Computed values

We ran GGA-PBE on monoclinic Rh3Fe3AsP2 (Pm, no. 6) and found that its shortest As–neighbor distance in the first coordination shell is 2.320 Å and its first-shell As bond distance (max.) is 2.568 Å.
We ran LDA on monoclinic Ga4Al3As7 (gallium aluminum arsenide) (Cm, no. 8) and found that its shortest As–neighbor distance in the first coordination shell is 2.435 Å and its first-shell As bond distance (max.) is 2.445 Å.
When monoclinic AlBAs2 (Cm, no. 8) is calculated with GGA-PBEsol, the shortest As–neighbor distance in the first coordination shell is 1.965 Å and the first-shell As bond distance (max.) is 2.596 Å.
We ran GGA-PBE on monoclinic ordered In0.6Al0.4As (Cm, no. 8) and found that its shortest As–neighbor distance in the first coordination shell is 2.479 Å and its first-shell As bond distance (max.) is 2.687 Å.
We ran rev-vdW-DF2 on monoclinic MnBaAsCl (Cm, no. 8) and found that its shortest As–neighbor distance in the first coordination shell is 2.556 Å and its first-shell As bond distance (max.) is 2.608 Å.
We ran GGA-PBEsol on monoclinic ordered Sr0.5Ca0.5Ni2As2 (C2/m, no. 12) and found that its shortest As–neighbor distance in the first coordination shell is 2.321 Å and its first-shell As bond distance (max.) is 2.672 Å.
We ran r²SCAN on monoclinic ordered InP0.375As0.625 (Pm, no. 6) and found that its shortest As–neighbor distance in the first coordination shell is 2.620 Å and its first-shell As bond distance (max.) is 2.646 Å.
When monoclinic Al2In2NAs3 (Pm, no. 6) is calculated with LDA, the shortest As–neighbor distance in the first coordination shell is 2.411 Å and the first-shell As bond distance (max.) is 2.642 Å.